Calculated properties

formula & space group & method & energy relative to the composition-weighted average of K$_2$PdCl$_4$ and K$_2$PdBr$_4$ in their P4/mmm forms [meV atom⁻¹] \\
\hline
K$_2$PdBrCl$_3$ & No. 38 & revPBE & 0.452 \\